Computed values

MgTi4C2N3 (P3m1), (01-14) surface / r2SCAN / γ_surf: 1.60 J/m2
thoreaulite (Ta₂SnO₆), Zr dopant on a Ta site / the study of a defect (r²SCAN, against HSE06's band edges, with one trapped carrier's self-interaction removed) / formation energy of the defect with the Fermi level at mid-gap, under growth conditions that favour it: 0.32 eV
Mg2Ni2Ta2O9 (P-3c1) / r²SCAN+U / mass per unit volume: 6.96 g cm⁻³ / decomposition energy ΔEd (compound minus competing phases): 16 meV per atom
BaNiO₃ (barium nickelate) (R-3m, No. 166) / r²SCAN+U / bulk modulus B0: 106 GPa
BiI3-type vanadium(III) bromide / r²SCAN+rVV10 (remark: the magnetic order is undecided) / site magnetic moment (max.): 1.82 μ_B / saturation magnetic polarisation Js: 0.00 T
Mg₂₃Y₆ (Fm-3m, No. 225) / r2SCAN / mass per unit volume: 2.53 g cm⁻³ / decomposition energy ΔEd (compound minus competing phases): 13 meV per atom / energy of cohesion: 2.29 eV atom⁻¹ / N(EF): 0.58 per eV per atom
TaAu₂CuTe₄ (P-42m, No. 111), (111) face / r²SCAN+rVV10 / γ_surf: 0.56 J/m2
Ba2PdHO2 (Immm) / r²SCAN+rVV10 / enthalpy of formation: -1.87 eV atom⁻¹
Tl2Mg12Zn12Te13Se13 (R3) / HSEsol / net spin moment: 0.00 Bohr magnetons per atom
Mg₉(CN₂)₇(OH)₂F₂ (P-3m1, No. 164), start: r²SCAN / G₀W₀@r²SCAN / minimum direct gap from r²SCAN-based G₀W₀: 3.21 eV / difference between the direct and fundamental band gaps (G0W0 from r2SCAN): 0.00 eV
Nb₁₂Sn₇O₄₄ (P-1, No. 2), (010) face / r2SCAN / γ_surf: 1.05 J/m2
Bi₃Y₇O₁₀Cl₁₀ (Pm, No. 6) / a fit to the RPA's screening (on r²SCAN's bands) / range-separation parameter of the model dielectric function: 1.34 Å⁻¹
GeAs2O7 (R-3c) / r²SCAN+rVV10 / G-modulus: 44 GPa / elastic modulus: 111 GPa
ZnYC₆ (P6/mmm, No. 191) / r²SCAN+D4 / mass per unit volume: 4.13 g cm⁻³ / N(EF): 0.257 per eV per atom
TcIn15Al16Sb31Te (Cm) / r²SCAN+rVV10 / mean atomic volume: 31.7 A^3/atom
ordered Ba₀.₇₅Sr₂.₂₅BiIBr₂ (P4/mmm, No. 123) / HSE06 / calculated minimum direct band gap: 1.53 eV / calculated electronic band gap Eg with SOC included: 1.21 eV / mass per unit volume: 4.45 g cm⁻³ / decomposition energy ΔEd (compound minus competing phases): 46 meV per atom
Y₂TaO₈P (I-4m2, No. 119) / r2SCAN / bulk modulus B0: 140 GPa
RuTiO₄ (Cmmm, No. 65) / r2SCAN / bulk modulus B0: 252 GPa
Ga₂BeGeAs₄ (I-4, No. 82) / r²SCAN+rVV10 / enthalpy of formation: -0.34 eV atom⁻¹
ordered Mg₀.₅Hg₀.₅SnP₂ (I-4, No. 82) / r²SCAN+rVV10 / mean atomic volume: 24.9 A^3/atom
ordered BeGe₀.₅Si₀.₅As₂ (P2₁, No. 4) / r²SCAN+rVV10 / enthalpy of formation: -0.26 eV atom⁻¹
Sc₄GeS₂ (Cmcm, No. 63), (131) face / r2SCAN / γ_surf: 1.07 J/m2
BeGeB₂N₄ (I-4, No. 82) / r2SCAN / bulk modulus B0: 291 GPa
Zr₂ThLi₆N₆ (P-31m, No. 162) / r2SCAN / mass per unit volume: 5.41 g cm⁻³ / decomposition energy ΔEd (compound minus competing phases): 43 meV per atom / energy of cohesion: 4.94 eV atom⁻¹
OsLa (P6₃/mmc, No. 194), (20-21) face / LDA / γ_surf: 1.51 J/m2
Ca₃GeS₄ (Fmm2, No. 42) / r2SCAN / mass per unit volume: 2.90 g cm⁻³ / energy of cohesion: 4.63 eV atom⁻¹
SnTiS₂ (P-3m1, No. 164) / r²SCAN+rVV10 / mass per unit volume: 4.56 g cm⁻³ / decomposition energy ΔEd (compound minus competing phases): 77 meV per atom / energy of cohesion: 4.73 eV atom⁻¹ / N(EF): 0.48 per eV per atom
Zr6O11 (Pmm2) / DD-r²SCANH with spin-orbit coupling / offset of the lowest direct gap above the band gap computed with DD-r²SCANH: 0.47 eV
Ag₂Cu₄Nb₃ (I4/mmm, No. 139) / r2SCAN / enthalpy of formation: 0.07 eV atom⁻¹
BeCu₂Mg₃ (Fd-3m, No. 227) / r2SCAN / enthalpy of formation: -0.09 eV atom⁻¹
ordered Cd₀.₅Zn₀.₅Te (I-42d, No. 122) / HSE06+D3 / enthalpy of formation: -0.50 eV atom⁻¹
U₃GeSi₄ (Amm2, No. 38) / r2SCAN / mass per unit volume: 9.33 g cm⁻³ / decomposition energy ΔEd (compound minus competing phases): -3 meV per atom / energy of cohesion: 5.30 eV atom⁻¹ / N(EF): 0.35 per eV per atom